Crystal & Space group & Case & Theory & Remark & Result \\
\hline
amorphous SiO$_{2}$ surface bearing 4.1 OH groups per nm² & - & reaction O-[C6H15Si]* + HfCp(NMe2)3 → O-Hf(C5H5)(NMe2)2* + [C6H15Si]NMe2 (HfCp(NMe2)3 = (cyclopentadienyl)tris(dimethylamido)hafnium) at a full inhibitor layer of butyl(dimethylamino)dimethylsilane (bound by SiMe2(nBu)(NMe2) + H* → SiC6H15* + C2H7N; 2.1 per nm²), less one molecule per cell,, 10 Pa gas pressure, 1.45 nm² cell & transition-state theory on ωB97M-V//r²SCAN+rVV10 & not checked against measurements; from a constrained structure, not a true saddle; one patch of a glass that a learned potential made; the separated products may be too high; the slab has a lower form; with estimated vibrations & log10 of net reaction events per site per second at 150 °C, disregarding competing reactions -10.7; log10 of net reaction events per site per second at 250 °C, disregarding competing reactions -9.3; log10 of net reaction events per site per second at 350 °C, disregarding competing reactions -8.4 \\
W (110), bare & - & bis(tert-butylimido)bis(dimethylamido)molybdenum adsorbed on a full inhibitor layer of butylphosphonic acid (bound by BuPO3H2 → PC4H10O3* + ½ H2; 5.4 per nm²), less one molecule per cell,, in-plane cell area 1.48 nm² & transition-state theory on r²SCAN+rVV10 & not checked against measurements; the reference layer relaxed to a lower form; with estimated vibrations & log10 k$_{des}$ (k$_{des}$ in s⁻¹) for desorption of the intact molecule at 150 °C 12.9 \\
NH$_{3}$(ads) → NH$_{2}$(ads) + H(ads) on Mo(110) at a (CH$_{3}$)$_{3}$CN precoverage of 1.7 nm⁻² & - & slab cell with a surface area of 1.75 nm² & harmonic transition-state theory on optB88-vdW//rev-vdW-DF2 & the same calculation in rev-vdW-DF2 missed its lab check on clean surfaces' barriers & log10 of the forward rate constant in s⁻¹ at 200 °C 6.1; log10 of the forward rate constant in s⁻¹ at 300 °C 7.1; log10 of the forward rate constant in s⁻¹ at 400 °C 7.9; lg(k$_{rev}$/s⁻¹) at 300 °C, site-normalised, unit coverages -1.5 \\
M-phase (P21/c) ZrO$_{2}$ (100) film with 6 layers of metal ions and vacuum on both sides & - & each face with 2 extra O in peroxide form per 28 Å² surface cell & one-shot HSE06 on r²SCAN+rVV10 orbitals and geometries & this method missed its lab check; the k-mesh can miss a band edge & IE from the bulk valence band edge (two-face mean) 9.86 eV \\
4H-SiC & P63mc & vacancy of Si, 4H polytype, charge -3, spin 1/2, on the quasi-cubic site of Si, about Cs symmetry, nucleus: C with 4 Si at 1.88 to 1.91 Å, 2.91 Å from the atom with the most spin, mean of 2 alike & HSE & - & ¹³C hyperfine tensor eigenvalue with the smallest absolute value 12.0 MHz; A(¹³C) principal value (second largest in magnitude) 12.1 MHz; largest-magnitude principal value of the ¹³C hyperfine tensor 25.4 MHz; part of the ¹³C hyperfine constant a$_{iso}$ due to core-electron spin polarization -4.48 MHz \\
the gas-phase dissociative electron attachment e⁻ + Ti(OiPr)3 → Ti(OiPr)2 + OiPr⁻ & - & - & ωB97M-V//ωB97X-D3(BJ) & not checked against measurements & thermodynamic energy threshold E$_{thr}$ at 0 K 2.93 eV \\
Si$_{0.5}$Ge$_{0.5}$(100)-2×1 capped with one Cl per dimer atom & - & etch step (*Si)SiCl3 → *SiCl + SiCl2(g) (SiCl2 leaving; once the site has reacted with 2 Cl2), 1.22 nm² slab cell & HSE06-D3(BJ)//r²SCAN+rVV10 & r2SCAN+rVV10 missed its lab check on barriers; includes the strain of a crowded layer; one random arrangement of the alloy & activation energy barrier 0.85 eV; barrier for the reverse step, starting from the adsorbed products 0.27 eV \\
pristine TiN(100) after an uptake of 5.6 Cl atoms nm⁻² & - & recoil ejection of Cl from the surface, momentum imparted along the outward normal to the topmost atom, Cl, held to the surface by 1 Cl-Ti bond, 0.71 nm² surface cell at 0 K & r²SCAN molecular dynamics & not checked against measurements & estimated outward kinetic energy of the ejected Cl atom after a recoil of 4.23 eV 0.01 eV; estimated outward kinetic energy of the ejected Cl atom after a recoil of 4.463 eV 0.24 eV; estimated outward kinetic energy of the ejected Cl atom after a recoil of 6.232 eV 1.93 eV \\
an extra Al atom in amorphous TaB2 & - & relaxed from the largest voids, mean over sites & RPBE on r²SCAN geometries & the same calculation in r2SCAN missed its lab check; a learned potential made the glass; other atoms move most in some hops; the glass settled further at some sites; single hops understate the barrier to diffusion & lowest hopping barrier (single jump) 1.94 eV; saddle-point solution energy of the lowest-barrier hop vs. bulk Al 2.45 eV \\
Cu (111), bare & - & (cyclopentadienyl)tris(dimethylamido)hafnium adsorbed on a full inhibitor layer of butylphosphonic acid (bound by BuPO3H2 → PC4H10O3* + ½ H2; 5.4 per nm²), 10 Pa gas pressure, 1.48 nm² cell & transition-state theory on optB88-vdW//r²SCAN+rVV10 & not checked against measurements; with estimated vibrations & log10 of the equilibrium fractional coverage by the intact molecule at 250 °C, ignoring reactions -8.7 \\
Dy2O3 & Ia-3 & interstitial W & r²SCAN & - & Bader charge of the W atom in charge state 0 0.62 e \\
Rh(111) bearing 1.0 terrace F per nm² & - & etch step *Rh + *F → RhF(g) (the Rh is an adatom, and takes F from the terrace), 0.99 nm² slab cell & RPBE//r²SCAN+rVV10 & not checked against measurements; its electronic state is in doubt; r2SCAN+rVV10's magnetism here may be an artefact & energy of reaction to the adsorbed products, desorption energy not included -0.17 eV; ΔE$_{rxn}$ with the product adsorbed in its lowest-energy form found -0.81 eV \\
Zn in place of one Ru atom 4.6 Å below the Ru(10-10) surface & - & - & r²SCAN+rVV10 on rescaled rev-vdW-DF2 geometries & the same calculation in rev-vdW-DF2 missed its lab check on pure metals & formation energy of substitutional Zn on the Ru site (referenced to the elemental solids) 0.43 eV \\
gaseous Zr(OEt)3 & - & name: triethoxozirconium & ωB97M-V//ωB97X-D3(BJ) & not checked against measurements & IP_vert 5.96 eV; adiabatic ionisation energy 5.74 eV; electron affinity (vertical) 0.18 eV; adiabatic electron affinity (AEA) 0.26 eV; E(neutral) − E(anion) at the anion's equilibrium geometry 0.27 eV \\
CH$_{3}$CHO* → CH$_{3}$CO* + H* on Al/Co-terminated CoAl(110) & - & - & rev-vdW-DF2 & not checked against measurements & reaction energy relative to isolated adsorbed species, without coadsorbate interactions -0.59 eV \\
gas-phase reaction InEt2(hmds) → InEt(hmds) + Et & - & hmds: bis(trimethylsilyl)amido & a collision-limit estimate on ωB97M(2)//PBE0-D3(BJ) & not checked against measurements & upper-limit estimate of log10(k$_{∞}$ / s⁻¹) at T = 200 °C -6.8; upper-limit estimate of log10(k$_{∞}$ / s⁻¹) at T = 300 °C -2.1; upper-limit estimate of log10(k$_{∞}$ / s⁻¹) at T = 400 °C 1.3 \\